Calculations on Ir on Hf's site in monoclinic HfO2 (P21/c) (net spin 0 μB at charge +1 and 1 μB at charge 0) with DD-r2SCAN (remark: the spin is unsure; a lower electronic state was found; such values missed their lab check) yield a PL band width W(0 K) for electron capture by the +1 state of 0.56 eV.

Calculations on an interstitial carbon atom in β-Si₃N₄ (overall spin moment 0 μB when the defect charge is +2, 1 μB when it is +1) with HISS (remark: such values missed their lab check) yield a PL band width W(0 K) for electron capture by the +2 state of 0.40 eV.

Calculations on interstitial Co in 4H-SiC (P63mc) (net spin 1 μB at charge 0 and 0 μB at charge -1) with r²SCAN (remark: one charge is never the lowest (negative U); such values missed their lab check) yield a PL band width W(0 K) for electron capture by the 0 state of 0.35 eV and a 0 K emission peak width (FWHM) for capture of a VBM hole by the -1 charge state of 0.36 eV.

With HSE06, we obtain for an interstitial molybdenum atom in wurtzite GaN (total magnetic moment 2 μB for q = +4 and 3 μB for q = +3, metastable configuration at q = +4) (remark: such values missed their lab check) a PL band width W(0 K) for electron capture by the +4 state of 0.46 eV.

With HSE06, we obtain for osmium substituting for silicon in quartz (SiO₂) (P3₂21) (total magnetic moment 3 μB for q = -1 and 2 μB for q = -2, metastable configuration at q = -2) (remark: such values missed their lab check) a 0 K emission peak width (FWHM) for capture of a VBM hole by the -2 charge state of 0.60 eV.

Calculations on interstitial N in diamond cubic Si (Fd-3m) (net spin 1 μB at charge 0 and 0 μB at charge -1, in a metastable form at charge -1) with DD-r2SCAN (remark: such values missed their lab check) yield a 0 K emission peak width (FWHM) for capture of a VBM hole by the -1 charge state of 0.15 eV.